According to rev-vdW-DF2, the band of the Si-O stretch of O bonded to Al and Si (mixed with the Al-O stretch of O bonded to Al and Si; one mode per cell) at the reacting site after the step O-SiMe3* + AlMe3 → O-AlMe2* + SiMe4 (earlier: SiMe3(NMe2) binds at O-H and loses NMe2 as HNMe2) on SiO2(101) (α-cristobalite, 4.9 single silanols/nm²) (1.6 nm² supercell) (remark: the product may have lower forms) has an average length of the stretching bonds of 1.600 Å.